{"compound": "ST12 Ge", "system": "(001)-oriented surface, hydrogen-terminated film, 7.2 Å thick", "method": "DFT-PBEsol", "remark": "doubtful: it includes the strain energy of another functional's geometry", "surface energy γ relative to the bulk crystal and gas-phase H2 [J/m^2]": 0.480}
{"compound": "SiGe", "space_group": "R-3m", "system": "(11-20)-oriented surface, hydrogen-terminated film, 6.0 Å thick", "method": "DFT-PBE", "surface energy γ relative to the bulk crystal and gas-phase H2 [J/m^2]": 0.230}